Calculated properties

## ZrSi2-type HfSi2
WC results
density of states within about 0.4 eV of the Fermi level: 0.274 states/eV per atom

## trigonal TaWSSe3 (#156), neutral copper interstitial defect (Cu_i), 24-atom host supercell
PBE+D3(BJ) results
density of states within about 0.4 eV of the Fermi level: 0.279 states/eV per atom